Q: What does r2SCAN give for the (100) surface of InBAlAs3 [Imm2] (7.6 Å film)?
A: The surface energy is 0.61 J/m2.

Task: estimate the AM05 result for the (100) surface of HfTiSi2 [Pmn21] (3.7 Å film) (remark: doubtful: it includes the strain energy of another functional's geometry).
Answer: surface energy 2.14 J/m2